First-principles data

crystal & symmetry & functional & theoretical band gap [eV] \\
\hline
AlCd$_2$CuTe$_4$ & I-42m & DD-RSH-CAM with spin-orbit coupling & 1.98 \\